{"formula": "Ag6CdCl8", "sg": "Fm-3m", "xc": "r2SCAN+rVV10", "energy of formation [eV per atom]": -0.82}
{"formula": "VBe4", "sg": "I4/mmm", "xc": "DFT-r2SCAN", "density [g/cm³]": 3.20, "energy above competing phases [meV/atom]": 175, "cohesive energy [eV/atom]": 3.99, "states at Fermi level [per eV per atom]": 0.24}
{"formula": "InSiAs", "sg": "Imm2", "case": "nickel interstitial", "xc": "the study of a defect in HSE06 (with r2SCAN+rVV10's lattice and size correction)", "defect's donor level by HSE06, below the conduction-band bottom [eV]": 0.96, "defect's deepest level by HSE06, from the nearer band edge [eV]": 0.21}
{"formula": "AgAuSnTe3", "sg": "P21/m", "case": "(001) surface plane", "xc": "the study of adsorption in HSE06 (starting from r2SCAN+rVV10's structures)", "remark": "on one of two sides that nearly tie", "adsorption energy of H by HSE06 [eV]": -0.037, "adsorption energy of CO by HSE06 [eV]": -0.02, "adsorption energy of H less that of CO by HSE06 [eV]": -0.02}